DFT results

With r2SCAN, we obtain for Ga4SiGeTe2 (I-4) a ρ_calc of 5.037 g/cm³, a mean nearest-neighbour (NN) spacing of 2.492 Å, a unit cell dimension a of 5.934 Å, a lattice parameter c of 11.88 Å, a mean Ge–neighbor distance (4 nearest neighbors) of 2.436 Å and a mean Si–neighbor distance (4 nearest neighbors) of 2.402 Å. With r2SCAN, we obtain for Li₁₄MnCuO₉ (P3, #143) a ρ_calc of 2.631 g/cm³, a mean nearest-neighbour (NN) spacing of 1.898 Å, a unit cell dimension a of 5.745 Å, a lattice parameter c of 7.939 Å, a mean Mn–neighbor distance (4 nearest neighbors) of 1.941 Å and a mean Cu–neighbor distance (4 nearest neighbors) of 1.995 Å.